First-principles data

Within r²SCAN+rVV10 with HSE06 band edges, Cd (0001) (P6_3/mmc)/RbLaSe2 (10-14) (R-3m), coincidence cell 2 (remark: this method failed a lab check: a barrier's change between two metals on one substrate) is found to have an electron Schottky barrier of 0.939 eV and a hole Schottky barrier of 1.93 eV. Within r²SCAN+rVV10, Zn3Mo2O9 (001) (P2_1/m) covered by Al (110) (Fm-3m) is found to have a shortest interfacial contact distance of 1.82 Å and an interface dipole (ID) of 0.153 eV. a film of CaTa4O11 (10-12) (P6_322) on BaZnOS (010) (Cmcm) was studied in r²SCAN+rVV10 with HSE06 band edges, where its VBO (CaTa4O11 relative to BaZnOS) equals -1.60 eV and its CBO (CaTa4O11 relative to BaZnOS) equals -0.0269 eV. In0.5625Ga0.4375As/In0.75Al0.25As0.6875P0.3125 on InP(001) was studied in HSE06 + spin-orbit coupling, where its CBO (In0.75Al0.25As0.6875P0.3125 relative to In0.5625Ga0.4375As) equals 0.341 eV, its VBO (In0.5625Ga0.4375As relative to In0.75Al0.25As0.6875P0.3125) equals 0.228 eV, its calculated Eg(In0.5625Ga0.4375As) equals 0.601 eV and its calculated Eg(In0.75Al0.25As0.6875P0.3125) equals 1.17 eV. F-43m AlSb(100) on P-3m1 BaMg2As2(10-11) was studied in r²SCAN+rVV10, where its interface separation energy equals 0.708 J m-2, its shortest interfacial contact distance equals 2.50 Å and its interface dipole (ID) equals 1.94 eV. TiSi/Al2O3 was studied in r2SCAN meta-GGA (remark: a learned potential made the glass), where its work function of the metal surface exposed by separating the interface equals 3.78 eV and its unrelaxed interfacial separation energy per unit area equals 1.76 J m-2. the CdS (10-10)/Ca interface was studied in r²SCAN with HSE06 band edges (remark: this method failed a lab check: a barrier's change between two contacts on one III–V crystal; this method failed a lab check: a barrier's change between two nitrides or other such compounds on Si or Ge), where its electron Schottky barrier equals -0.256 eV and its hole Schottky barrier equals 2.42 eV. Within r²SCAN+rVV10 with HSE06 band edges, a film of MgS (100) (Fm-3m) on ThOS (001) (P4/nmm) is found to have a VBO (MgS relative to ThOS) of 0.859 eV and a CBO (MgS relative to ThOS) of 2.85 eV. Within r²SCAN+rVV10 with HSE06 band edges, a film of As2S3 (010) (P2_1/c) on CaMg2As2 (0001) (P-3m1) is found to have a VBO (As2S3 relative to CaMg2As2) of -1.54 eV and a CBO (As2S3 relative to CaMg2As2) of -0.675 eV. CdSe (110) (F-43m) covered by Ba2Nb5O9 (001) (P4/mmm) was studied in r²SCAN+rVV10, where its shortest interfacial contact distance equals 3.19 Å and its interface dipole (ID) equals -2.09 eV. Te4O9 (0001) (R-3) covered by Ta5N6 (0001) (P6_3/mcm) was studied in r²SCAN+rVV10 (remark: this method failed a lab check: work of separation), where its interface separation energy equals 2.96 J m-2. TiO2-ended SrTiO3 (001) covered by W (110) was studied in r²SCAN+rVV10 (remark: this method failed a lab check: a work of adhesion's change between two substrates), where its work of interfacial separation per unit area equals 2.17 J m-2, its effective work of adhesion min(W_sep, 2γ_metal) equals 2.17 J m-2 and its Young contact angle θY equals 116 degrees.